Formula	System	Functional	Remark	Result
Si(100)-(2×1), with one Cl on each dimer atom	etch step (*Si)2SiCl2 + H(g) → (*Si)SiHCl2 + *Si• (H• breaking the Si-Si back bond; once the site has reacted with 1 Cl2), 1.18 nm² cell	RPBE//r²SCAN+rVV10	not checked against measurements; includes the strain of a crowded layer	adsorption energy before reaction (negative if bound) -0.01 eV; reaction energy ΔEr from the isolated reactants to the product -2.21 eV
OH-terminated α-cristobalite SiO2(101), 4.9 single SiOH/nm²	reaction O-MoCl4* + AlHMe2 → O-MoHCl3* + AlMe2Cl (ligand swap with a co-reactant; following O-H* + MoCl5 → O-MoCl4* + HCl; the grafted Mo is bonded to one O of the surface), surface cell area 1.63 nm²	r²SCAN+rVV10	not checked against measurements	adsorption energy before reaction (negative if bound) -1.77 eV; energy of the separated products relative to the separated reactants -0.80 eV; reaction energy excluding product desorption (separated reactants to adsorbed products) -1.98 eV; ΔE_des of the gaseous product 1.17 eV